Calculated properties

TmCuGe in P63mc, no. 186, +1.2% axial strain in the [11-20] direction | PBEsol (remark: doubtful) | electronic density of states near the Fermi level (within about 0.2 eV): 2.834 states/eV per atom | energy relative to the unstrained structure: 1.172 meV atom⁻¹
ZrVCu2Ga4 in P4mm, no. 99, +3% strain along the [100] axis, no transverse cell relaxation | HSE12s | electronic density of states near the Fermi level (within about 0.2 eV): 0.409 states/eV per atom
Pd3Ir in P63/mmc, no. 194 | r²SCAN-L | electronic density of states near the Fermi level (within about 0.2 eV): 1.843 states/eV per atom
ordered Ba0.5Ca0.5TaO3 in P4/mmm, no. 123 | PBEsol | electronic density of states near the Fermi level (within about 0.2 eV): 0.239 states/eV per atom
Cu5Li4 in I4/mmm, no. 139 | PBEsol (remark: doubtful) | electronic density of states near the Fermi level (within about 0.2 eV): 0.340 states/eV per atom
NbMo5 in Cmmm, no. 65 | r2SCAN | electronic density of states near the Fermi level (within about 0.2 eV): 0.500 states/eV per atom | G_VRH: 113.0 GPa | Young's modulus E in the Hill approximation: 295.5 GPa | νH: 0.307 | speed of sound (longitudinal, polycrystalline): 6.399 km/s | polycrystalline shear wave velocity: 3.376 km/s
Rh3Co4Ti in Pmm2, no. 25 | r2SCAN (remark: doubtful) | electronic density of states near the Fermi level (within about 0.2 eV): 0.975 states/eV per atom | spin polarization P close to the Fermi level: -33.94 % | maximum spin magnetic moment on a single atom: 2.015 Bohr magnetons
RhGe2 in Fm-3m, no. 225 | vdW-DF3-opt2 | electronic density of states near the Fermi level (within about 0.2 eV): 0.424 states/eV per atom | Fermi-surface average of vF: 7.404 10⁵ m/s | G_VRH: 15.05 GPa | Young's modulus E in the Hill approximation: 43.50 GPa | elastic constant C11: 149.9 GPa | elastic constant C12: 122.3 GPa
Hf3GeO in Cmcm, no. 63 | mBEEF | electronic density of states near the Fermi level (within about 0.2 eV): 0.280 states/eV per atom
CrFe5Al2 in I4/mmm, no. 139, +2.4% strain along the [001] axis, no transverse cell relaxation | PBEsol | electronic density of states near the Fermi level (within about 0.2 eV): 0.932 states/eV per atom | spin polarization P close to the Fermi level: 32.96 % | maximum spin magnetic moment on a single atom: 2.241 Bohr magnetons | magnetocrystalline anisotropy energy (positive for an easy axis): 0.006 meV atom⁻¹ | E_MCA/V (easy axis positive): 0.090 MJ/m³ | orbital moment m_orb of the most strongly magnetic element: 0.022 Bohr magnetons
Sr2PdGa3 in P-6m2, no. 187 | BEEF-vdW | electronic density of states near the Fermi level (within about 0.2 eV): 0.639 states/eV per atom
TaFe4Cd in F-43m, no. 216 | TPSS | electronic density of states near the Fermi level (within about 0.2 eV): 0.690 states/eV per atom | spin polarization P close to the Fermi level: 12.11 % | maximum spin magnetic moment on a single atom: 1.880 Bohr magnetons
CoIrHf3Si4 in Cm | optB86b-vdW | electronic density of states near the Fermi level (within about 0.2 eV): 0.531 states/eV per atom
V5RuFe4 in P4/mmm | PBEsol | electronic density of states near the Fermi level (within about 0.2 eV): 1.284 states/eV per atom | spin polarization P close to the Fermi level: 52.09 % | maximum spin magnetic moment on a single atom: 1.109 Bohr magnetons
ordered CaIn3Si0.5Ge0.5 in Amm2, no. 38 | optB88-vdW | electronic density of states near the Fermi level (within about 0.2 eV): 0.375 states/eV per atom
ScHf2VC4 in P2/m, no. 10, (010)-plane biaxial strain: -4.5% | r2SCAN | electronic density of states near the Fermi level (within about 0.2 eV): 0.174 states/eV per atom | energy relative to the unstrained structure: 86.45 meV atom⁻¹ | average in-plane stress (tensile positive): -28.37 GPa
Y3Ru2Zn4 in C2/m, no. 12, (001)-plane biaxial strain: +3% | vdW-DF3-opt1 | electronic density of states near the Fermi level (within about 0.2 eV): 0.646 states/eV per atom
L12 VCo3, (111)-plane biaxial strain: +3% | PBEsol | electronic density of states near the Fermi level (within about 0.2 eV): 0.965 states/eV per atom | Fermi-surface average of vF: 2.528 10⁵ m/s | energy relative to the unstrained structure: 33.80 meV atom⁻¹ | average in-plane stress (tensile positive): 16.29 GPa
Hg2Sn2Se3Te in Amm2 | LDA | electronic density of states near the Fermi level (within about 0.2 eV): 0.370 states/eV per atom
L12 SnNi3 in Pm-3m | OFR2 | electronic density of states near the Fermi level (within about 0.2 eV): 0.685 states/eV per atom | Fermi-surface average of vF: 1.477 10⁵ m/s
Mn in P63/mmc, no. 194, at 10 gigapascals | PBEsol | electronic density of states near the Fermi level (within about 0.2 eV): 1.270 states/eV per atom
NiRhAl2 in Imm2, no. 44, keeping the NiAgAl2 lattice | LDA | electronic density of states near the Fermi level (within about 0.2 eV): 0.660 states/eV per atom | Fermi-surface average of vF: 3.725 10⁵ m/s
TiMnAu6 in C2/m | PBEsol | electronic density of states near the Fermi level (within about 0.2 eV): 0.538 states/eV per atom | spin polarization P close to the Fermi level: -12.63 % | G_VRH: 44.05 GPa | Young's modulus E in the Hill approximation: 121.5 GPa | maximum spin magnetic moment on a single atom: 4.107 Bohr magnetons | νH: 0.379
corundum-type V2O3, at 9 gigapascals | r2SCAN | electronic density of states near the Fermi level (within about 0.2 eV): 0.542 states/eV per atom | spin polarization P close to the Fermi level: 100 % | maximum spin magnetic moment on a single atom: 1.897 Bohr magnetons [measured: V2O3 (R-3c) at ambient pressure: ordered moment = 1.2 μB (for V)]
A15 Nb3In, (001)-plane biaxial strain: -1% | SCAN | electronic density of states near the Fermi level (within about 0.2 eV): 1.407 states/eV per atom
Cu3Au-type Pt3Sn | LDA | electronic density of states near the Fermi level (within about 0.2 eV): 0.308 states/eV per atom | Fermi-surface average of vF: 3.016 10⁵ m/s
MnCo4Pt in P2/m, no. 10, +4.5% strain along the [100] axis, no transverse cell relaxation | r2SCAN | electronic density of states near the Fermi level (within about 0.2 eV): 0.665 states/eV per atom | spin polarization P close to the Fermi level: -52.95 % | maximum spin magnetic moment on a single atom: 3.640 Bohr magnetons
Mn2Fe2Pd3 in Imm2, no. 44, shear strain of +2.25% between the [100] and [010] directions | r2SCAN (remark: doubtful: it relaxed to a cell whose proportions differ from the given one's by over 8%) | electronic density of states near the Fermi level (within about 0.2 eV): 0.487 states/eV per atom | spin polarization P close to the Fermi level: -40.84 % | maximum spin magnetic moment on a single atom: 3.975 Bohr magnetons | energy relative to the unstrained structure: 2.228 meV atom⁻¹ | shear stress σs: 2.221 GPa
LiZnIn2 in R-3m, no. 166 | r2SCAN | electronic density of states near the Fermi level (within about 0.2 eV): 0.356 states/eV per atom
Zr6CBi in R-3, no. 148 | HSE06 | electronic density of states near the Fermi level (within about 0.2 eV): 0.319 states/eV per atom | G_VRH: 61.85 GPa | Young's modulus E in the Hill approximation: 156.9 GPa | elastic constant C11: 197.2 GPa | elastic constant C12: 65.97 GPa | elastic constant C13: 73.42 GPa
Ca2Ti2O5 in P4/mmm, no. 123, keeping the Sr2Ti2O5 lattice | HSE06 | electronic density of states near the Fermi level (within about 0.2 eV): 0.142 states/eV per atom | elastic constant C11: 272.1 GPa | elastic constant C12: 139.2 GPa | elastic constant C13: 51.84 GPa | elastic constant C33: 126.0 GPa | elastic constant C44: -68.87 GPa
ScCuO3 in R-3c, no. 167 | PBEsol | electronic density of states near the Fermi level (within about 0.2 eV): 0.259 states/eV per atom